compound  symmetry  case  theory  average distance from the dopant site to its 4 nearest neighbors [Å]  change in average atomic volume [%]
Cu3AsS4  P-43m  P substituting for Cu, 1 in 12  r²SCAN  2.063  3.244
KHgC2N2I  Cmcm  Ba-for-K substitution, on 1 of 6 sublattice sites  r²SCAN  2.836  0.087